Computed values

Compound & Symmetry & Functional & Excess enthalpy over a mechanical mixture of Pnma CuBiS$_{2}$ and Pnma CuSbS$_{2}$ [meV atom⁻¹] \\
\hline
monoclinic Cu$_{4}$BiSb$_{3}$S$_{8}$ & Pm & DFT-PBEsol & 0.943 \\